HSE06+D3 gives C3H3BrN2O3 (P21/m) a calculated smallest direct gap of 4.313 eV.
PBEsol gives RbK3I4 (Cmmm) a hole mass (harmonic mean over directions) of 1.000 m_e, a shear modulus (Hill average) of 5.85 GPa, a Young's modulus (Hill average) of 15.07 GPa, a Poisson's ratio (Hill average) of 0.288 and a longitudinal speed of sound in a polycrystal of 2.437 km/s.
PET-OMat-S (machine-learned potential) gives CuAu-ordered GaP0.5As0.5 (biaxially strained by +2% in the (001) plane) a volume of 22.8 Å³/atom.
evGW0@r2SCAN predicts that Mg5OSe4 (Immm) has a calculated smallest direct gap of 3.030 eV.